Computed values

[r2SCAN] InIr2O6 (space group P21/m), interstitial Li: partial atomic volume of a single added Li atom = 3.8 Å^3, change in total magnetic moment of the cell on adding one Li atom = 0.12 Bohr magnetons
[PBEsol] triclinic HoY3Fe4Ge8O28 (space group P1), Li_i (remark: 4f moments left out): partial atomic volume of a single added Li atom = 7.8 Å^3, change in total magnetic moment of the cell on adding one Li atom = 0.00 Bohr magnetons
[r2SCAN] triclinic ordered Ge0.1875Si0.8125 (space group P1), Li_i: partial atomic volume of a single added Li atom = 3.8 Å^3, change in total magnetic moment of the cell on adding one Li atom = 0.00 Bohr magnetons
[r2SCAN] orthorhombic ordered Hg0.25Zn0.75O (space group Pmn21), Li_i: partial atomic volume of a single added Li atom = 6.0 Å^3, change in total magnetic moment of the cell on adding one Li atom = 0.00 Bohr magnetons
[r2SCAN] monoclinic ScIrO4 (space group P21/c), Li_i: partial atomic volume of a single added Li atom = 4.1 Å^3, change in total magnetic moment of the cell on adding one Li atom = 0.99 Bohr magnetons
[r2SCAN] Ca2Zr3O8 (space group C2/m), interstitial Li: partial atomic volume of a single added Li atom = 1.7 Å^3, change in total magnetic moment of the cell on adding one Li atom = 0.00 Bohr magnetons
[r2SCAN] Ru2Si3 (space group Pbcn), interstitial Li: partial atomic volume of a single added Li atom = 6.9 Å^3, change in total magnetic moment of the cell on adding one Li atom = 0.00 Bohr magnetons
[r2SCAN+rVV10] Zn2TeSe (space group P-4m2), interstitial Li: partial atomic volume of a single added Li atom = 13.7 Å^3, change in total magnetic moment of the cell on adding one Li atom = 0.00 Bohr magnetons
[r2SCAN+rVV10] Cd5Te4Se (space group P3m1), interstitial Li: partial atomic volume of a single added Li atom = 16.9 Å^3, change in total magnetic moment of the cell on adding one Li atom = 0.00 Bohr magnetons
[r2SCAN] monoclinic ordered In0.75Al0.25N (space group Cm), Li_i: partial atomic volume of a single added Li atom = 7.4 Å^3, change in total magnetic moment of the cell on adding one Li atom = 0.00 Bohr magnetons